orthorhombic CaGa₂S₄ in Cccm, No. 66, neutral vacancy on the calcium sublattice (V(Ca)), 28-atom host supercell, chemical potentials taken from the elemental phases; SevenNet-0 (machine-learned potential); formation energy E_f 5.7 eV
orthorhombic ordered Ga₀.₂Al₀.₈P in Imm2, No. 44, neutral phosphorus on the aluminum site (P(Al)) (site 2 of 2), 30-atom host supercell, chemical potentials taken from the elemental phases; PET-OMat-S (machine-learned potential); formation energy E_f 2.9 eV